DFT results

Compound, System, Method, Remark, Result
rearranged bare (010)-oriented beta-Ga2O3 surface that has adsorbed 15.3 × 10¹⁴ HCl molecules/cm², surface area of 1.37 nm² per cell, r2SCAN+rVV10, "a rebuilt layer, which a real surface needn't reach", "mean net atomic charge (Bader) before modification, surface O that gains 1 added H neighbours -1.28 e; average Bader charge on surface O atoms with 1 added H, after surface modification -1.28 e; pre-modification average O–Ga back-bond distance (bonds that remain unbroken) at surface O sites that bind 1 added H 1.911 Å; mean O–Ga back-bond length after modification, intact back bonds of surface O bonded to 1 added H 1.935 Å"
amorphous SiO2 with 4.1 OH per nm², "reaction O-H* + Hf(OiPr)4 → O-Hf(OiPr)3* + iPrOH (Hf(OiPr)4 = tetraisopropoxohafnium) at a full inhibitor layer of (dimethylamino)trimethylsilane (bound by SiMe3(NMe2) + H* → SiC3H9* + C2H7N; 2.8 per nm²), less one molecule per cell,, 1.45 nm² cell, gas at 10 Pa", transition-state theory on optB88-vdW//r2SCAN+rVV10, "not checked against measurements; crowded by its periodic images; from a constrained structure, not a true saddle; one patch of a glass that a learned potential made; the slab has a lower form; with estimated vibrations", "log10(r_net / s⁻¹) per site at 150 °C, competing reactions neglected 4.1; log10(r_net / s⁻¹) per site at 250 °C, competing reactions neglected 4.0; log10(r_net / s⁻¹) per site at 350 °C, competing reactions neglected 3.4"